Calculated properties

Calculations on H2 adsorbed on amorphous HfO2 with 6.7 OH per nm² on which Mo(cht)(CO)3 has adsorbed as Mo(cht)(CO)2* with release of CO (1.19 nm² supercell) with transition-state theory on ωB97M-V//r2SCAN+rVV10 (remark: not checked against measurements; one patch of a glass that a learned potential made; the precursor's own reaction is doubtful; the reference surface relaxed to a lower form) yield a log10 k_des (k_des in s⁻¹) for desorption of the intact molecule at 350 °C of 13.1 and a log10 k_des (k_des in s⁻¹) for desorption of the intact molecule at 450 °C of 13.1. Calculations on dicarbonyl(cyclopentadienyl)(ethyl)ruthenium adsorbed on a full inhibitor layer of butanethiol (bound by BuSH → C4H9S* + ½ H2; 5.6 per nm²), less one molecule per cell, on TiN (100), bare (1.78 nm² supercell) with rev-vdW-DF2//r2SCAN+rVV10 (remark: not checked against measurements; its electronic state is in doubt; the reference layer relaxed to a lower form) yield an energy of molecular adsorption, with negative values meaning bound of -0.42 eV. Calculations on tricarbonyl(trimethylenemethane)ruthenium adsorbed on α-cristobalite SiO2(101) with 4.9 single silanols per nm² (1.63 nm² cell) with transition-state theory on rev-vdW-DF2//r2SCAN+rVV10 (remark: not checked against measurements) yield an Arrhenius activation energy for molecular desorption (250 °C) of 0.38 eV, a log10 k_des (k_des in s⁻¹) for desorption of the intact molecule at 150 °C of 12.1 and a log10 k_des (k_des in s⁻¹) for desorption of the intact molecule at 250 °C of 13.0. With transition-state theory on rev-vdW-DF2//r2SCAN+rVV10, we obtain for the reaction Cu(hfac)2 → Cu(hfac)* + hfac* (Cu(hfac)2 = bis(hexafluoroacetylacetonato)copper) on pristine Ru(0001) (surface cell area 1.57 nm², p = 10 Pa) (remark: this method missed its lab check on sticking probabilities; a higher saddle may lie on the way; an unconfirmed saddle; crowded by its periodic images; the adsorbed molecule has a nearly broken bond; with estimated vibrations) a log10 of the forward rate constant from the adsorbed state (s⁻¹) at 250 °C of 5.7. Calculations on the reaction Ru(tmm)(CO)3 → Ru(tmm)(CO)2* + CO* (Ru(tmm)(CO)3 = tricarbonyl(trimethylenemethane)ruthenium) at a full inhibitor layer of 1-hexene (bound by BuCHCH2 → C6H11* + ½ H2; 2.7 per nm²) on bare Cu(111) (1.48 nm² cell, gas at 10 Pa) with transition-state theory on r2SCAN+rVV10 (remark: not checked against measurements; from a constrained structure, not a true saddle; the inhibitors move aside, over an unknown barrier; the product can fall back, so it assumes a further step that takes 1 s; the top may be a constrained point on the way into the layer; with estimated vibrations) yield a log10 of the net turnover frequency in s⁻¹ at 150 °C, neglecting competing reactions of -7.2, a log10 of the net turnover frequency in s⁻¹ at 250 °C, neglecting competing reactions of -8.4 and a log10 of the net turnover frequency in s⁻¹ at 350 °C, neglecting competing reactions of -9.1. Calculations on the reaction Hf(NMe2)4 → C8H23HfN4* + H* (by C-H scission, on the surface's metal atoms; Hf(NMe2)4 = tetrakis(dimethylamido)hafnium) at a full inhibitor layer of aniline (bound by aniline → C6H6N* + ½ H2; 3.5 per nm²) on W(110)-(2×1)-O (0.5 ML, threefold hollow sites) (1.70 nm² supercell) with r2SCAN+rVV10 (remark: not checked against measurements; a product has no bond to the surface, and might desorb) yield a ΔE, separated reactants → adsorbed products of -0.07 eV.